DFT results

formula	symmetry	theory	electrical resistivity of a square nanowire 8 nm wide at 300 K [μΩ cm]
Y3Al	P63/mmc	DFT (PBEsol)	111.4